Computed values

1. Cu<sub>5</sub>Mg<sub>3</sub>(010) slab (Amm2, #38), 12.0 Å thick layer: DFT (PBEsol) (remark: doubtful: the k-mesh, or the interpolation on it, may be too coarse) DOS near E<sub>F</sub> (about ±0.2 eV) 0.380 states/eV per atom
2. β-Sn (I4<sub>1</sub>/amd, #141): DFT (PBEsol) DOS near E<sub>F</sub> (about ±0.2 eV) 0.470 states/eV per atom, Fermi-surface average of v<sub>F</sub> 12.89 10⁵ m/s
3. 3R-TaS<sub>2</sub> (R3m, #160), nanosheet, layer count 4: DFT (PBE) DOS near E<sub>F</sub> (about ±0.2 eV) 0.724 states/eV per atom
4. MnP-type PdSi (Pnma), (001) surface, 9.1 Å film: DFT (PBEsol) DOS near E<sub>F</sub> (about ±0.2 eV) 0.489 states/eV per atom
5. Mo (Im-3m), (111) surface, 3.6 Å film: BLYP DOS near E<sub>F</sub> (about ±0.2 eV) 1.869 states/eV per atom
6. TiHfGe<sub>2</sub>Si<sub>2</sub> (C2, #5): DFT-LDA DOS near E<sub>F</sub> (about ±0.2 eV) 0.339 states/eV per atom
7. WP(11-20) slab (P-6m2, #187), 8.0 Å thick layer: DFT (PBEsol) DOS near E<sub>F</sub> (about ±0.2 eV) 0.714 states/eV per atom
8. HfSn2, (0001) film, about 13 Å thick, with Sb for the outermost Sn: DFT (PBEsol) DOS near E<sub>F</sub> (about ±0.2 eV) 0.685 states/eV per atom
9. TiMo2Si6 (C222), (001) surface, 19.5 Å film: DFT-LDA DOS near E<sub>F</sub> (about ±0.2 eV) 0.439 states/eV per atom
10. oP10-FeB<sub>4</sub>(010) slab, 10.5 Å thick layer: DFT (PBE) (remark: doubtful) DOS near E<sub>F</sub> (about ±0.2 eV) 0.261 states/eV per atom
11. B2 AlRh: DFT (PBEsol) DOS near E<sub>F</sub> (about ±0.2 eV) 0.286 states/eV per atom, Fermi-surface average of v<sub>F</sub> 5.529 10⁵ m/s
12. Al2Cu (P2/m): DFT-LDA DOS near E<sub>F</sub> (about ±0.2 eV) 0.288 states/eV per atom
13. L12 Fe3Ga (Pm-3m), (111) surface, 4.2 Å film: r2SCAN+rVV10 DOS near E<sub>F</sub> (about ±0.2 eV) 0.815 states/eV per atom, electron spin polarization in an energy window around E<sub>F</sub> -53.75 %, largest on-site spin moment 2.783 Bohr magnetons
14. AlCuCo<sub>2</sub>, (001) surface slab, ~8 Å thick, indexed on the ordered crystal's axes, outermost Al replaced by Ti: DFT (PBEsol) DOS near E<sub>F</sub> (about ±0.2 eV) 1.083 states/eV per atom, electron spin polarization in an energy window around E<sub>F</sub> -39.56 %, largest on-site spin moment 1.117 Bohr magnetons
15. L12 NiFe<sub>3</sub>(111) slab, 10.0 Å thick layer: DFT (PBE) DOS near E<sub>F</sub> (about ±0.2 eV) 1.246 states/eV per atom, electron spin polarization in an energy window around E<sub>F</sub> -16.71 %, largest on-site spin moment 2.618 Bohr magnetons
16. HfWN2 (P-6m2), (11-20) surface, 5.9 Å film: DFT (PBE) DOS near E<sub>F</sub> (about ±0.2 eV) 0.508 states/eV per atom